Simulation summary

Q: What does GGA-PBEsol give for a (110)-oriented Mg₃ZrPt₂ surface (Pmc2₁, No. 26) (film 7.4 angstroms in thickness)?
A: The N(E) within ~0.2 eV of EF is 0.639 states/eV per atom.

Task: estimate the GGA-PBEsol result for Ru₅Ni (R32, No. 155).
Answer: N(E) within ~0.2 eV of EF 0.965 states/eV per atom, polycrystalline shear modulus in the Voigt-Reuss-Hill approximation 166.4 GPa, E_VRH 426.9 GPa, elastic stiffness constant C11 572.7 GPa, elastic stiffness constant C12 209.7 GPa and elastic stiffness constant C13 189.2 GPa

Task: estimate the r2SCAN meta-GGA result for the (100) surface of Ba2O (P4/nmm) (7.6 Å film).
Answer: N(E) within ~0.2 eV of EF 1.031 states/eV per atom

Q: What does GGA-PBEsol give for a (11-20)-oriented MnFe₂Ni surface (P3m1, No. 156) (film 3.7 angstroms in thickness)?
A: The N(E) within ~0.2 eV of EF is 1.150 states/eV per atom, the spin polarisation near the Fermi level is -36.68 % and the highest spin moment of any atom is 3.828 Bohr magnetons.

Q: What does GGA-PBEsol give for a (100)-oriented Ca₂Pd₂Bi surface (C2/c, No. 15) (film 19.4 angstroms in thickness)?
A: The N(E) within ~0.2 eV of EF is 0.353 states/eV per atom.

Task: estimate the GGA-PBEsol result for a (010)-oriented Nb₁₁Mo surface (Cmmm, No. 65) (film 20.8 angstroms in thickness).
Answer: N(E) within ~0.2 eV of EF 1.331 states/eV per atom

Task: estimate the DFT-LDA result for a (10-10) film of MgLaPd2Ge2 (about 8 Å thick (on the ordered crystal's own axes)).
Answer: N(E) within ~0.2 eV of EF 0.616 states/eV per atom

Task: estimate the r2SCAN meta-GGA result for a (110) thin film of Pt₃Pd₂ (film thickness ~8 Å, {100}-oriented with respect to the parent cubic axes).
Answer: N(E) within ~0.2 eV of EF 1.611 states/eV per atom

Task: estimate the r2SCAN meta-GGA result for the (010) surface of La5Sn2Ge (Pbam) (12.7 Å film).
Answer: N(E) within ~0.2 eV of EF 0.858 states/eV per atom

Task: estimate the DFT-LDA result for a (100)-oriented USbS surface (P4/nmm, No. 129) (film 8.0 angstroms in thickness).
Answer: N(E) within ~0.2 eV of EF 2.249 states/eV per atom, spin polarisation near the Fermi level 78.38 % and highest spin moment of any atom 1.932 Bohr magnetons

Q: What does MS-PBEl give for Ti₂Pt (I4/mmm, No. 139)?
A: The N(E) within ~0.2 eV of EF is 0.554 states/eV per atom and the average band velocity magnitude at EF is 5.149 10⁵ m/s.

Task: estimate the HSE06 hybrid DFT result for a (110)-oriented MgRuGa surface (I4mm, No. 107) (film 11.2 angstroms in thickness).
Answer: N(E) within ~0.2 eV of EF 0.393 states/eV per atom